We ran r²SCAN with HSE06's shift on a-Ge$_{0.19}$Si$_{0.23}$Se$_{0.58}$ (remark: a learned potential made the glass) and found that its optical constant n at 1550 nm is 2.575. When a-Zr$_{0.89}$Y$_{0.11}$O$_{1.94}$ is calculated with r²SCAN+rVV10 (remark: a learned potential made the glass), the density ρ is 5.636 g/cm³, the Young modulus is 144 GPa, the ⟨CN_cation⟩ is 6.70, the average bond length is 2.158 Å and the formation energy per atom (E$_{form}$) is -3.70 eV per atom. When amorphous Ta58Ga19Ti16Nb7 oxide is calculated with r²SCAN with HSE06's shift (remark: a learned potential made the glass), the calculated Tauc band gap is 4.44 eV and the optical constant n at 633 nm is 2.134. We ran r2SCAN on amorphous Si54Zr25Al21 oxynitride with 51% N (remark: a learned potential made the glass) and found that its ε$_{s}$ is 12.0.